reaction dmpd* + O* → CH3C(CH)CHC(CH2)CH3* + OH* on Ru(10-15), dmpd: 2,4-dimethylpentadienyl by RPBE//rev-vdW-DF2 (remark: not checked against measurements) → ΔE of reaction with adsorbates at infinite separation 0.96 eV
reaction Mo(EtCp)* + H* → Mo* + EtCpH* on Mo(110), EtCpH: 1-ethylcyclopentadiene by r2SCAN+rVV10//rev-vdW-DF2 (remark: this method puts whole depositions too far uphill) → ΔE of reaction with adsorbates at infinite separation 0.77 eV